Within PBE, a (0001)-oriented film of gallium phosphide GaP (about 13 Å thick) is found to have a work function φ of 4.39 eV. A (010) film of TiSi2 (about 8 Å thick, with Al for the outermost Si) was studied in LDA, where its work function φ equals 4.54 eV.